Compound & Space group & System & Functional & Remark & Formation energy [eV] \\
\hline
CaAl3Ge & P1 & neutral Al vacancy (site 2 of 3), 25-atom cell, from the pure elements & r2SCAN meta-GGA & doubtful: it includes the strain energy of another functional's geometry & 0.44 \\